Compound  Functional  Remark  Result
VRh₃/SiGe(110) metal-semiconductor junction  r2SCAN  -  specific interface energy γi -1.05 J m-2
MgEr on Cd2SeTe(001)  r2SCAN  -  specific interface energy γi -1.39 J m-2
film of hexagonal beryllium oxide (101̄0) on tetragonal titanium aluminide (001)  r2SCAN+rVV10  this method missed its lab check  film's out-of-plane static permittivity 6.70
P42/mnm MoO2(100) on Cmcm Sr2Ta2O7(010)  r2SCAN+rVV10 with HSE06 band edges  this method failed a lab check: a barrier's change between two metals on one substrate  n-type SBH 3.46 eV; p-type SBH 0.89 eV
Ti₂AlC/AlGaAs₂(001) metal-semiconductor junction  r2SCAN  -  specific interface energy γi 0.33 J m-2
double-layer Ti₅P₂Te₄  r2SCAN+rVV10  this method failed a lab check: work of separation  interfacial work of separation 0.377 J m-2
Pnma CaMnO3(001) on P21/m ZrSe3(001)  r2SCAN+rVV10 with HSE06 band edges  -  valence band offset ΔEv (positive if lower in ZrSe₃) -1.30 eV; conduction band offset ΔEc (positive if lower in ZrSe₃) -0.33 eV
Hf₅Si₃/silicon(111) metal-semiconductor junction, with Mo segregation  r2SCAN  -  specific interface energy γi 0.66 J m-2
I41/amd HfSiO4(101) on P-4m2 Si3Ge(112) [diamond structure (110)]  r2SCAN+rVV10 with HSE06 band edges  -  valence band offset ΔEv (positive if lower in Si₃Ge) -3.07 eV; conduction band offset ΔEc (positive if lower in Si₃Ge) 3.39 eV
film of orthorhombic barium titanate (010) on cubic cadmium telluride (110)  r2SCAN+rVV10  -  separation work 0.40 J m-2; minimum distance across the interface d_min 2.20 angstrom; dipole-induced potential shift at the interface -0.54 eV
P63/mmc InSe(0001) on P43212 ZnP2(001)  r2SCAN+rVV10 with HSE06 band edges  -  valence band offset ΔEv (positive if lower in ZnP₂) -0.52 eV; conduction band offset ΔEc (positive if lower in ZnP₂) -1.52 eV
monoclinic yttrium niobate (221̄) covered by tetragonal Cr₅B₃(112)  r2SCAN+rVV10 with HSE06 band edges  this method failed a lab check: a barrier's change between two metals on one substrate  n-type SBH 1.31 eV; p-type SBH 3.87 eV
film of tetragonal RuIn₃(101) on monoclinic zirconium trisulfide (001)  r2SCAN+rVV10  -  separation work 0.81 J m-2; minimum distance across the interface d_min 2.44 angstrom; dipole-induced potential shift at the interface -0.61 eV
dilute alloy of Ge in Ti  r2SCAN  -  change in stacking fault energy per unit solute concentration -28.852 mJ/m² per at.%; stacking fault energy (SFE) of the pure host 349.498 mJ/m²; misfit volume ΔV -4.934 Å3
NbGa₃/germanium(111) metal-semiconductor junction  r2SCAN with HSE06 band edges  this method failed its lab check  n-type SBH 0.77 eV; p-type SBH -0.12 eV
amorphous Hf0.8B0.2O1.16N0.5 on GaN  r2SCAN with hybrid band edges  a learned potential made the glass; this method failed a lab check: barrier for electrons  conduction-band offset ΔEc (Hf₀.₈B₀.₂O₁.₁₆N₀.₅ relative to GaN) 1.324 eV
Fm-3m ScN(100) on P21/m HfSe3(001)  r2SCAN+rVV10 with HSE06 band edges  -  valence band offset ΔEv (positive if lower in HfSe₃) -0.01 eV; conduction band offset ΔEc (positive if lower in HfSe₃) 0.08 eV
largely disordered CuTi–amorphous hafnium silicate interface, with 4.5 O/nm² at the interface  r2SCAN  a learned potential made the glass; this method failed its lab check  effective metal work function 3.994 eV
Cc Cu2GeSe3(010) on Cmce P(010)  r2SCAN+rVV10  -  separation work 0.26 J m-2; minimum distance across the interface d_min 3.43 angstrom; dipole-induced potential shift at the interface 0.12 eV
tetragonal BaCu₂O₂(100)/perovskite gadolinium scandate (110) heterojunction  r2SCAN+rVV10 with HSE06 band edges  4f levels left out  valence band offset ΔEv (positive if lower in GdScO₃) 1.75 eV; conduction band offset ΔEc (positive if lower in GdScO₃) -1.95 eV
PdGa₅/gallium nitride (0001) metal-semiconductor junction  r2SCAN  -  specific interface energy γi 0.99 J m-2
Fm-3m Ac(100) on Fm-3m BaO(100)  r2SCAN+rVV10  this method failed a lab check: work of separation  separation work 1.08 J m-2
film of orthorhombic BaSiN₂(010) on fluorite calcium fluoride (110)  r2SCAN+rVV10  -  separation work 0.63 J m-2; minimum distance across the interface d_min 2.71 angstrom; dipole-induced potential shift at the interface -0.91 eV
crystalline W3Hf on amorphous ZrO2 with 7 O/nm² between them  r2SCAN  a learned potential made the glass; this method failed its lab check  effective metal work function 3.933 eV